Computed values

Compound  Case  Method  Q_Bader(Ti), mean [e]  Q_Bader(Hf), mean [e]  Q_Bader(Zr), mean [e]  Q_Bader(O), mean [e]
non-polar orthorhombic (Pbcn) Hf0.5Zr0.5O2 with Ti on 12.5% of the cation sites  clamped to the polar phase's (111) plane at +2% biaxial strain, in its own lowest orientation, one quasi-random Hf14Zr14Ti4O64 cell  r2SCAN+rVV10  2.37  2.73  2.70  -1.34